Co_5 on the (101) surface of α-cristobalite SiO<sub>2</sub> bearing 4.9 F atoms per nm², lowest-energy structure found, unreacted with the surface by DFT-PBEsol (remark: the same calculation in r2SCAN+rVV10 missed its lab check; rests on an intact structure that is metastable against reacting with the surface; a cluster changed between flat and heaped in this method; the flat form isn't level) => average adatom–adatom binding energy per atom of the cluster, isolated-adatom reference (positive = attractive) 2.91 eV, energy required to detach a single atom from the cluster onto the bare surface as an isolated adatom 3.75 eV, formation energy per metal atom (reference: bulk metal) 2.75 eV, per-atom atomisation energy of the adsorbed cluster into gas-phase atoms, leaving the clean slab 3.07 eV, energy required to break up into separate 3- and 2-atom clusters on the surface 3.88 eV
6-atom Al cluster on CH<sub>3</sub>-terminated Si(111), with one CH<sub>3</sub> per top-layer Si atom, lowest-energy structure found, unreacted with the surface by HSE06+D3(BJ)//r²SCAN+rVV10 (remark: the same calculation in r2SCAN+rVV10 missed its lab check) => average adatom–adatom binding energy per atom of the cluster, isolated-adatom reference (positive = attractive) 1.73 eV, per-atom atomisation energy of the adsorbed cluster into gas-phase atoms, leaving the clean slab 2.08 eV, energy required to break up into separate 4- and 2-atom clusters on the surface 3.66 eV
a 2-atom Al cluster on Ta(110), lowest form found, unreacted with the surface by RPBE (remark: the same calculation in r2SCAN+rVV10 missed its lab check) => average adatom–adatom binding energy per atom of the cluster, isolated-adatom reference (positive = attractive) 0.16 eV, energy required to detach a single atom from the cluster onto the bare surface as an isolated adatom 0.32 eV, formation energy per metal atom (reference: bulk metal) -0.30 eV, per-atom atomisation energy of the adsorbed cluster into gas-phase atoms, leaving the clean slab 3.46 eV
a 2-atom Ru cluster on β-Si3N4(0001) with 6.0 Si-H and 6.0 NH per nm², lowest form found, including any reaction with the surface by rev-vdW-DF2 (remark: the same calculation in r2SCAN+rVV10 missed its lab check; it reacts with the surface, and a lower structure may well be missing) => average adatom–adatom binding energy per atom of the cluster, isolated-adatom reference (positive = attractive) 1.34 eV, formation energy per metal atom (reference: bulk metal) 3.07 eV, per-atom atomisation energy of the adsorbed cluster into gas-phase atoms, leaving the clean slab 4.09 eV
Cu6 cluster on W(110), lowest-energy structure found, unreacted with the surface by DFT-PBEsol (remark: the same calculation in r2SCAN+rVV10 missed its lab check) => average adatom–adatom binding energy per atom of the cluster, isolated-adatom reference (positive = attractive) 0.27 eV, energy required to detach a single atom from the cluster onto the bare surface as an isolated adatom 0.41 eV, formation energy per metal atom (reference: bulk metal) -0.07 eV, per-atom atomisation energy of the adsorbed cluster into gas-phase atoms, leaving the clean slab 4.14 eV, energy required to break up into separate 4- and 2-atom clusters on the surface 0.50 eV, energy required to break up into separate 3- and 3-atom clusters on the surface 0.64 eV
a 5-atom Al cluster on monolayer WS2, lowest form found, unreacted with the surface by r²SCAN+rVV10 (remark: this method missed its lab check; a larger cell may hold a lower, longer shape) => average adatom–adatom binding energy per atom of the cluster, isolated-adatom reference (positive = attractive) 1.03 eV, energy required to detach a single atom from the cluster onto the bare surface as an isolated adatom 1.33 eV, formation energy per metal atom (reference: bulk metal) 1.61 eV, per-atom atomisation energy of the adsorbed cluster into gas-phase atoms, leaving the clean slab 2.13 eV, energy required to break up into separate 3- and 2-atom clusters on the surface 2.38 eV
Ru4 cluster on Ir(111), lowest-energy structure found, unreacted with the surface by DFT-PBEsol (remark: the same calculation in r2SCAN+rVV10 missed its lab check) => average adatom–adatom binding energy per atom of the cluster, isolated-adatom reference (positive = attractive) 0.76 eV, energy required to detach a single atom from the cluster onto the bare surface as an isolated adatom 1.11 eV, formation energy per metal atom (reference: bulk metal) 1.34 eV, per-atom atomisation energy of the adsorbed cluster into gas-phase atoms, leaving the clean slab 6.43 eV, energy required to break up into separate 2- and 2-atom clusters on the surface 1.42 eV
a 2-atom Cu cluster on monolayer h-BN, lowest form found, unreacted with the surface by HSE06+D3(BJ)//r²SCAN+rVV10 (remark: the same calculation in r2SCAN+rVV10 missed its lab check) => average adatom–adatom binding energy per atom of the cluster, isolated-adatom reference (positive = attractive) 1.10 eV, energy required to detach a single atom from the cluster onto the bare surface as an isolated adatom 2.20 eV, per-atom atomisation energy of the adsorbed cluster into gas-phase atoms, leaving the clean slab 1.34 eV
Ag_2 cluster on the clean GaAs(110) surface, lowest-energy structure found, unreacted with the surface by rev-vdW-DF2 (remark: the same calculation in r2SCAN+rVV10 missed its lab check) => average adatom–adatom binding energy per atom of the cluster, isolated-adatom reference (positive = attractive) 0.43 eV, energy required to detach a single atom from the cluster onto the bare surface as an isolated adatom 0.86 eV, formation energy per metal atom (reference: bulk metal) 0.72 eV, per-atom atomisation energy of the adsorbed cluster into gas-phase atoms, leaving the clean slab 2.04 eV
a 6-atom Fe cluster on bare monoclinic HfO2(-111), lowest form found, unreacted with the surface by DFT-PBEsol (remark: the same calculation in r2SCAN+rVV10 missed its lab check; rests on an intact structure that is metastable against reacting with the surface) => average adatom–adatom binding energy per atom of the cluster, isolated-adatom reference (positive = attractive) 1.74 eV, energy required to detach a single atom from the cluster onto the bare surface as an isolated adatom 1.96 eV
a 2-atom Ir cluster on hydroxylated α-Al2O3(0001), with 15.3 bridging OH per nm², lowest form found, unreacted with the surface by rev-vdW-DF2 (remark: the same calculation in r2SCAN+rVV10 missed its lab check) => average adatom–adatom binding energy per atom of the cluster, isolated-adatom reference (positive = attractive) 1.71 eV, energy required to detach a single atom from the cluster onto the bare surface as an isolated adatom 3.42 eV, formation energy per metal atom (reference: bulk metal) 4.42 eV, per-atom atomisation energy of the adsorbed cluster into gas-phase atoms, leaving the clean slab 3.29 eV
Pd4 cluster on Ru(0001), lowest-energy structure found, unreacted with the surface by RPBE (remark: the same calculation in r2SCAN+rVV10 missed its lab check; a larger cell may hold a lower, longer shape) => average adatom–adatom binding energy per atom of the cluster, isolated-adatom reference (positive = attractive) 0.16 eV, energy required to detach a single atom from the cluster onto the bare surface as an isolated adatom 0.23 eV, per-atom atomisation energy of the adsorbed cluster into gas-phase atoms, leaving the clean slab 3.23 eV, energy required to break up into separate 2- and 2-atom clusters on the surface 0.35 eV
W3 cluster on Mo(110), lowest-energy structure found, unreacted with the surface by DFT-PBEsol (remark: the same calculation in r2SCAN+rVV10 missed its lab check) => average adatom–adatom binding energy per atom of the cluster, isolated-adatom reference (positive = attractive) 0.41 eV, energy required to detach a single atom from the cluster onto the bare surface as an isolated adatom 0.66 eV, formation energy per metal atom (reference: bulk metal) 1.39 eV, per-atom atomisation energy of the adsorbed cluster into gas-phase atoms, leaving the clean slab 7.75 eV
supported Mo_2 cluster on bare WC(0001), W-terminated, lowest-energy structure found, unreacted with the surface by DFT-PBEsol (remark: the same calculation in r2SCAN+rVV10 missed its lab check) => average adatom–adatom binding energy per atom of the cluster, isolated-adatom reference (positive = attractive) 0.17 eV, energy required to detach a single atom from the cluster onto the bare surface as an isolated adatom 0.34 eV, formation energy per metal atom (reference: bulk metal) 1.34 eV, per-atom atomisation energy of the adsorbed cluster into gas-phase atoms, leaving the clean slab 5.78 eV
Ag3 cluster on Cu(111), lowest-energy structure found, unreacted with the surface by DFT-PBEsol (remark: the same calculation in r2SCAN+rVV10 missed its lab check) => average adatom–adatom binding energy per atom of the cluster, isolated-adatom reference (positive = attractive) 0.11 eV, energy required to detach a single atom from the cluster onto the bare surface as an isolated adatom 0.21 eV, formation energy per metal atom (reference: bulk metal) 0.35 eV, per-atom atomisation energy of the adsorbed cluster into gas-phase atoms, leaving the clean slab 2.73 eV
Ir_5 cluster on the clean IrO<sub>2</sub>(110) surface, lowest-energy structure found, unreacted with the surface by DFT-PBEsol (remark: the same calculation in r2SCAN+rVV10 missed its lab check; may include a change of the surface itself; the thin slab distorts) => average adatom–adatom binding energy per atom of the cluster, isolated-adatom reference (positive = attractive) 2.03 eV, energy required to detach a single atom from the cluster onto the bare surface as an isolated adatom 2.77 eV
Ti_5 on O-terminated TiN(111), O filling every site of the next N layer, lowest-energy structure found, unreacted with the surface by r²SCAN+rVV10 (remark: this method missed its lab check; rests on an intact structure that is metastable against reacting with the surface; its magnetic state differs between methods; an idealized termination) => average adatom–adatom binding energy per atom of the cluster, isolated-adatom reference (positive = attractive) -0.77 eV, energy required to detach a single atom from the cluster onto the bare surface as an isolated adatom -1.06 eV, formation energy per metal atom (reference: bulk metal) 0.40 eV, per-atom atomisation energy of the adsorbed cluster into gas-phase atoms, leaving the clean slab 4.48 eV, energy required to break up into separate 3- and 2-atom clusters on the surface -1.09 eV
2-atom Ta cluster on the unpassivated (001) surface of β-Mo<sub>2</sub>N-type tetragonal W<sub>2</sub>N, lowest-energy structure found, unreacted with the surface by r²SCAN+rVV10 (remark: this method missed its lab check; rests on an intact structure that is metastable against reacting with the surface; the slab's magnetism may be an artefact; the surface is metastable, as it has a lower form) => average adatom–adatom binding energy per atom of the cluster, isolated-adatom reference (positive = attractive) 0.27 eV, energy required to detach a single atom from the cluster onto the bare surface as an isolated adatom 0.55 eV, formation energy per metal atom (reference: bulk metal) 1.31 eV, per-atom atomisation energy of the adsorbed cluster into gas-phase atoms, leaving the clean slab 7.00 eV
Au_2 cluster on the clean GaN(10-10) surface, lowest-energy structure found, unreacted with the surface by HSE06+D3(BJ)//r²SCAN+rVV10 (remark: the same calculation in r2SCAN+rVV10 missed its lab check) => average adatom–adatom binding energy per atom of the cluster, isolated-adatom reference (positive = attractive) 0.64 eV, energy required to detach a single atom from the cluster onto the bare surface as an isolated adatom 1.27 eV, per-atom atomisation energy of the adsorbed cluster into gas-phase atoms, leaving the clean slab 2.64 eV
cluster of 5 Sb atoms on the clean (100) surface of distorted cubic TaN, lowest-energy structure found, unreacted with the surface by RPBE (remark: the same calculation in r2SCAN+rVV10 missed its lab check; a larger cell may hold a lower, longer shape; a soft, vacancy-free slab, unlike the real crystal) => average adatom–adatom binding energy per atom of the cluster, isolated-adatom reference (positive = attractive) 0.56 eV, energy required to detach a single atom from the cluster onto the bare surface as an isolated adatom 0.29 eV, per-atom atomisation energy of the adsorbed cluster into gas-phase atoms, leaving the clean slab 2.76 eV, energy required to break up into separate 3- and 2-atom clusters on the surface 0.21 eV
a 3-atom Ta cluster on bare MgO(100), lowest form found, unreacted with the surface by rev-vdW-DF2 (remark: the same calculation in r2SCAN+rVV10 missed its lab check) => average adatom–adatom binding energy per atom of the cluster, isolated-adatom reference (positive = attractive) 2.55 eV, energy required to detach a single atom from the cluster onto the bare surface as an isolated adatom 3.52 eV, formation energy per metal atom (reference: bulk metal) 3.80 eV, per-atom atomisation energy of the adsorbed cluster into gas-phase atoms, leaving the clean slab 4.45 eV
a 3-atom Cu cluster on bare bixbyite In2O3(111), lowest form found, unreacted with the surface by rev-vdW-DF2 (remark: the same calculation in r2SCAN+rVV10 missed its lab check) => average adatom–adatom binding energy per atom of the cluster, isolated-adatom reference (positive = attractive) -0.03 eV, formation energy per metal atom (reference: bulk metal) 0.93 eV, per-atom atomisation energy of the adsorbed cluster into gas-phase atoms, leaving the clean slab 2.66 eV
Ir_6 cluster on the clean RuO<sub>2</sub>(110) surface, lowest-energy structure found, unreacted with the surface by RPBE (remark: the same calculation in r2SCAN+rVV10 missed its lab check; rests on an intact structure that is metastable against reacting with the surface; the slab's magnetism may be an artefact) => average adatom–adatom binding energy per atom of the cluster, isolated-adatom reference (positive = attractive) 1.40 eV, energy required to detach a single atom from the cluster onto the bare surface as an isolated adatom 1.62 eV, energy required to break up into separate 4- and 2-atom clusters on the surface 3.05 eV
Rh_5 on ML 1T-SnS<sub>2</sub>, lowest-energy structure found, unreacted with the surface by DFT-PBEsol (remark: the same calculation in r2SCAN+rVV10 missed its lab check; a much lower form may have been missed; rests on an intact structure that is metastable against reacting with the surface; a cluster reacted with the surface in this method; the flat form isn't level) => average adatom–adatom binding energy per atom of the cluster, isolated-adatom reference (positive = attractive) -0.26 eV, energy required to detach a single atom from the cluster onto the bare surface as an isolated adatom 0.39 eV, formation energy per metal atom (reference: bulk metal) 1.23 eV, per-atom atomisation energy of the adsorbed cluster into gas-phase atoms, leaving the clean slab 5.45 eV